According to PBEsol+SOC, YCoC (yttrium cobalt carbide) (P42/mmc, tetragonal) has a net magnetic moment of 0.12 μB per atom. According to DFT-r2SCAN, the Nb-Fe-Ni compound Nb2Fe3Ni4 (C2/m, monoclinic) has a net magnetic moment of 0.86 μB per atom. At the DFT-PBEsol level, Fe4Co3PdB4 (iron cobalt palladium boride) (Amm2, orthorhombic) shows a net magnetic moment of 0.82 μB per atom. At the DFT-HSE06 level, the Fe-Co-Pd-Ni compound Fe3CoPd2Ni6 (P4mm, tetragonal) ((110) biaxial strain, ε = +1%) shows a net magnetic moment of 1.45 μB per atom.